compound, case, functional, remark, "integrated molar absorption coefficient summed over their IR stretching bands (after the step, field normal to the surface) [km/mol]"
(101)-oriented alpha-cristobalite SiO2 with 4.9 Q3 Si-OH surface sites per nm², "those unreacted O-H bonds that were held in place (6 per cell) around the step O-MoCl4* + H2S → O-MoCl3(SH)* + HCl (earlier: MoCl5 binds at O-H and loses Cl as HCl), 1.6 nm² cell", finite-field PBEsol, not checked against measurements; the product may have lower forms; each bond is taken as a local mode, 295